Calculated properties

- Sn4Ge2Se3Te3 (P3m1), +4.5% shear strain between [0001] and [11-20]: HSEsol (remark: doubtful: the gap is so narrow that the bands may be crossed or inverted) calculated E_g 0.08 eV